## HfZr2Cu (space group P4/mmm)
PET-OMat-S (machine-learned potential) results
bulk modulus: 105 GPa

## TiIrAl3 intermetallic (space group P3m1)
PET-MAD-S 1.6 (machine-learned potential) results
bulk modulus: 120 GPa

## SnGe2C (space group R3m)
DFT (LDA) results
bulk modulus: 97 GPa

## BaCdSe2O6 (space group R-3)
SevenNet-0+D3(BJ) (machine-learned potential) results
bulk modulus: 57 GPa

## Y2AlSi3 (yttrium aluminum silicide) (space group Imm2)
DFT-PBEsol results
bulk modulus: 91 GPa

## Sr2CoAuN (strontium cobalt gold nitride) (space group P4/mmm)
DFT-PBEsol results
bulk modulus: 78 GPa

## TiMo3B4 (titanium molybdenum boride) (space group Pmm2)
PET-OMAD-S (machine-learned potential) results
bulk modulus: 263 GPa

## FrAgS (francium silver sulfide) (space group Cmcm)
DFT-PBEsol results
bulk modulus: 16 GPa

## TaNb2HfN4 (space group Pmm2)
DFT-PBEsol results
bulk modulus: 319 GPa

## TiAg2In4 intermetallic (space group P4/mmm)
PET-MAD-S 1.6 (machine-learned potential) results
bulk modulus: 72 GPa

## GeSi7 (space group R3)
PET-OMAD-S (machine-learned potential) results
bulk modulus: 81 GPa

## Ruddlesden-Popper Rb3Cd2Cl7
DFT-PBEsol results
bulk modulus: 25 GPa

## CaInO6I (space group P312)
B3LYP results
bulk modulus: 91 GPa

## Al2SeS (space group Cm)
rev-vdW-DF2 results
bulk modulus: 23 GPa

## Zr2Au2GaAl intermetallic (space group P-6m2)
MACE-MPA-0 (machine-learned potential) results
bulk modulus: 124 GPa

## Mg2LaBiO6 (magnesium lanthanum bismuth oxide) (space group R-3)
SevenNet-l3i5 (machine-learned potential) results
bulk modulus: 116 GPa

## Bi2Pt intermetallic (space group Fm-3m)
PET-OMAD-S (machine-learned potential) results
bulk modulus: 86 GPa

## Ir2Cu (space group I4/mmm)
DFT-PBEsol results
bulk modulus: 276 GPa

## Sc2ZrPdPt2 intermetallic (space group C2/c)
PET-OMat-S (machine-learned potential) results
bulk modulus: 129 GPa

## Y3SiC (space group Pm-3m)
MACE-MPA-0 (machine-learned potential) results
bulk modulus: 92 GPa

## Hf2MnPd (space group Fm-3m)
DFT-HSE06 results
bulk modulus: 163 GPa

## SrTaO3 (space group P4/mbm)
MACE-MPA-0 (machine-learned potential) results
bulk modulus: 170 GPa

## Mg4SnGe (magnesium tin germanide) (space group P4/mmm)
DFT-PBEsol results
bulk modulus: 48 GPa

## L12 ScAl3
DFT-PBEsol results
bulk modulus: 92 GPa
lab value: bulk modulus 99 GPa (L1_2, 298 K)

## CaMgZnWO6 (space group R3)
DFT-PBEsol results
bulk modulus: 138 GPa

## ScPtGa intermetallic (space group P-6m2)
PET-MAD-S 1.6 (machine-learned potential) results
bulk modulus: 119 GPa

## LiHfIrSi (lithium hafnium iridium silicide) (space group F-43m)
PET-OMat-S (machine-learned potential) results
bulk modulus: 163 GPa

## Ba3SrZnAu intermetallic (space group Pmm2)
MACE-MPA-0 (machine-learned potential) results
bulk modulus: 19 GPa

## Rb4ClBr3 (space group Pm-3m)
PET-MAD-S 1.6 (machine-learned potential) results
bulk modulus: 13 GPa

## CaHfPt2Al (space group I-4m2)
DFT-PBEsol results
bulk modulus: 115 GPa

## MgSc3Pt2 intermetallic (space group P4/mmm)
PET-MAD-S 1.6 (machine-learned potential) results
bulk modulus: 83 GPa

## TiNb2N3 (titanium niobium nitride) (space group P6_3/mmc)
DFT-PBEsol results
bulk modulus: 324 GPa